First-principles data

- amorphous WO₃ surface bearing 4.1 OH groups per square nanometer, a model of the native oxide on W metal, reaction Mo(PhEt)2 → C16H19Mo* + H* (by C-H scission; Mo(PhEt)2 = bis(ethylbenzene)molybdenum), simulation cell cross-section 1.46 nm²: r²SCAN+rVV10 (remark: this method missed its lab check on barriers; a lower path may exist; an electron probably moves on adsorption; one patch of a glass that a learned potential made; the adsorbed molecule is an ion) transition-state energy relative to the adsorbed state 3.68 eV
- pristine Cu(111), reaction [C4H9S]* + Co(CO)3(NO) → [C4H9S]Co(CO)2(NO)* + CO at a full inhibitor layer of butanethiol (bound by BuSH → C4H9S* + ½ H2; 6.1 per nm²), cell footprint 1.48 nm², gas pressure set to 10 Pa: transition-state theory on rev-vdW-DF2//r²SCAN+rVV10 (remark: not checked against measurements; from a constrained structure, not a true saddle; with estimated vibrations) decadic logarithm of the rate coefficient in s⁻¹ for reaction out of the adsorbed state at 250 °C -24.0
- bare cubic-phase TaN(100) with a distortion, bis(tert-butylimido)bis(dimethylamido)molybdenum adsorbed, simulation cell cross-section 1.54 nm²: RPBE//r²SCAN+rVV10 (remark: not checked against measurements; a structure isn't fully relaxed; its electronic state is in doubt; the adsorbed molecule has a nearly broken bond; the ideal slab's distortion is peculiar to this cell) ΔE_ads for the molecularly adsorbed state (negative = stable) -1.52 eV
- amorphous InGaZnO4 with 6.9 OH per nm², reaction O-H* + MoF6 → O-MoF5* + HF (with that O pulled off the surface in the product's settled form), 1.16 nm² cell, gas at 10 Pa: transition-state theory on r²SCAN+rVV10 (remark: this method missed its lab check on sticking probabilities; a lower, reacted state exists; one patch of a glass that a learned potential made; other bonds change too; the slab has a lower form; with estimated vibrations) log10 of the backward rate constant (s⁻¹) at 250 °C 7.8, decadic logarithm of the reaction probability per incident molecule at 250 °C 0.0
- amorphous SiO₂ with 4.1×10¹⁴ OH/cm², reaction Mo(CO)6 → Mo(CO)5* + CO at a full inhibitor layer of (dimethylamino)dimethyl(octyl)silane (bound by SiMe2(nOct)(NMe2) + H* → SiC10H23* + C2H7N; 2.8 per nm²), less one molecule per cell,, simulation cell cross-section 1.45 nm²: HSE06-D3(BJ)//r²SCAN+rVV10 (remark: not checked against measurements; one patch of a glass that a learned potential made; the reference layer relaxed to a lower form; the slab has a lower form) ΔE_TS (vs. separated reactants) 0.96 eV, transition-state energy relative to the adsorbed state 1.51 eV, change in transition-state energy on inhibition, inhibited minus uninhibited, most favourable site on each surface 0.71 eV, adsorbed-product state energy with respect to the isolated reactants 0.31 eV, reaction energy to the fully separated products, referenced to the separated reactants 0.49 eV
- bare Ru(0001), reaction MoOCl4 → MoCl4* + O*, 1.01 nm² cell: r²SCAN+rVV10 Bader charge on the reacting Ru atom in the transition state 0.10 e, Bader charge on the reacting Mo atom in the transition state 1.52 e, Bader charge on the reacting O atom in the transition state -0.93 e
- Cu₂O(100), 5.6 bridging OH per nm², as native-oxide model for Cu, with O-MoF₅* from MoF₆ + O-H* → O-MoF₅* + HF, reaction MoF5* + H2 → MoHF4* + HF, cell footprint 1.43 nm², gas pressure set to 10 Pa: transition-state theory on r²SCAN+rVV10 (remark: not checked against measurements; other bonds change too; the precursor's own reaction is doubtful) Arrhenius activation energy for product desorption into the gas phase at 250 °C 0.69 eV, log10(A_des / s⁻¹) for the gaseous product at 250 °C 15.6, log10 of the first-order rate constant for desorption of the gaseous product in s⁻¹ at 250 °C 8.9
- pristine W(110), reaction [C4H9S]* + SiH3(NSi2H6) → NSi2H6* + [C4H9S]SiH3 at a full inhibitor layer of butanethiol (bound by BuSH → C4H9S* + ½ H2; 6.1 per nm²), less one molecule per cell,, cell footprint 1.48 nm², gas pressure set to 10 Pa: transition-state theory on optB88-vdW//r²SCAN+rVV10 (remark: not checked against measurements; from a constrained structure, not a true saddle; the reference layer relaxed to a lower form; the top may be a constrained point on the way into the layer; with estimated vibrations) decadic logarithm of the rate coefficient in s⁻¹ for reaction out of the adsorbed state at 250 °C 0.7